Computed values

According to SevenNet-l3i5 (machine-learned potential), triclinic MgCdZn₄S₂Se₄ [P1, #1] has a mean atomic volume of 23.9 A^3/atom.
At the WC level, Ca2Cu3Zn [P63/mmc] shows a near-Fermi-level density of states (DOS, window half-width ≈ 0.4 eV) of 0.545 states/eV per atom.
According to r2SCAN+D3(BJ), a sheet of ZrSnS2Te2 [Pm] (1 layer) has an energy of cleavage of 0.31 J/m².
According to MACE-MPA-0 (machine-learned potential), BaPdInSn2 [I4mm] has a bulk modulus K of 47 GPa.
At the PBEsol level, substitutional Ag on the Cu site in monoclinic Na₃Cu₂SbO₆ [C2/m, #12] (substituted fraction x = 1/6) (remark: not the ground state) shows a total spin magnetic moment of the cell of 4 μB and a maximum atom-resolved spin moment of 0.587 μB.
At the HISS level, monoclinic Hf₃ZnGa₃ [C2/m, #12] shows a calculated VBM–CBM gap of 0.00 eV.
According to vdW-DF-cx, a neutral interstitial O atom in tetragonal ScZr₂InN [P4/mmm, #123] (30 atoms per supercell, pure elements as reference) (remark: doubtful: it includes the strain energy of another functional's geometry) has a defect formation enthalpy ΔHf of -4.44 eV.
At the SG4 level, Cd substituting for Mg in half-Heusler MgNiSb [F-43m] (25% Cd) shows a near-Fermi-level density of states (DOS, window half-width ≈ 0.4 eV) of 0.485 states/eV per atom.
At the HSE06 level, orthorhombic Rb₂Hg₄ScAlTe₈ [P222, #16] shows an avg. distance from Al to its 4 NNs of 2.642 Å.
According to HSEsol, Sc5In4Ga [P4/mmm] has a calculated VBM–CBM gap of 0.00 eV.
At the HSE06 level, the (110) surface of Mg4YPt5 [P4/mmm] (9.4 Å film) shows a near-Fermi-level density of states (DOS, window half-width ≈ 0.2 eV) of 0.200 states/eV per atom.
According to PBEsol, a (10-10)-oriented film of Y₃NiIn₅ (film thickness ~13 Å, plane indexed on the ordered lattice) has a work function φ of 3.67 eV.
At the r2SCAN level, tetragonal Ti₈MoWRh₆ [I4/mmm, #139] shows a calculated VBM–CBM gap of 0.00 eV.
According to r2SCAN, a neutral S-on-Te antisite (next to 3 Bi) in Ge2Bi2STe4 [R3m] (36-atom cell) has a calculated maximum bandgap in the neighbourhood of the Fermi energy of 0.664 eV and a calculated ε(lowest unoccupied) − ε(highest occupied) of 0.664 eV.
According to r2SCAN, a neutral Ga vacancy (site 2 of 2) in In5Ga3Te8 [I4/mmm] (32-atom cell) has an average outward movement of the atoms coordinating the defect site of 0.064 Å and a maximum host-atom displacement of 0.077 Å.
At the optB88-vdW level, a neutral Nb-site vacancy (site 4 of 4) in trigonal Nb₄MoCN₄ [P3m1, #156] (40-site supercell) shows a near-Fermi-level density of states (DOS, window half-width ≈ 0.4 eV) of 0.296 states/eV per atom.
According to PET-OMAD-S (machine-learned potential), monoclinic Ag₂Nb₂SeS₅ [Cm, #8] has a transverse elastic wave velocity in the polycrystal of 2.332 km/s and an elastic-constant Debye temperature TD of 296.7 K.
At the PBEsol level, a neutral La-site vacancy (next to 5 Ga and 2 Rh) in orthorhombic La₄RhGa₃ [Pmm2, #25] (32-site supercell) shows a near-Fermi-level density of states (DOS, window half-width ≈ 0.4 eV) of 0.963 states/eV per atom.
According to HSE06, a (11-20)-oriented surface of hexagonal BaCuSi [P-6m2, #187] (d_slab = 6.2 Å) has a calculated VBM–CBM gap of 0.00 eV.
At the HISS level, a (100)-oriented surface of monoclinic In₆P₅As [C2, #5] (d_slab = 18.8 Å) shows a calculated minimum direct band gap of 1.835 eV.
At the r2SCAN+SOC level, a (001)-oriented surface of monoclinic Nb₂W₈Mo [C2/m, #12] (d_slab = 20.5 Å) (remark: doubtful: it includes the strain energy of another functional's geometry) shows a surface energy per unit area of 3.76 J/m².
According to PBEsol, monoclinic Fe₂Co₅Ni₅ [C2/m, #12] has an avg. distance from Ni to its 12 NNs of 2.460 Å.
At the PBEsol level, substitutional Rh on the Pd site in L12 FePd₃ (substituted fraction x = 1/24) shows an a of 3.823 Å, a mean distance between the dopant and its 12 nearest neighbours of 2.690 Å and a relative variation of the volume per atom of -0.235 %.
According to optB88-vdW, a (11-20)-oriented surface of trigonal CsCaSbBr₆ [P312, #149] (d_slab = 14.7 Å) has an electron affinity (EA) of 3.77 eV.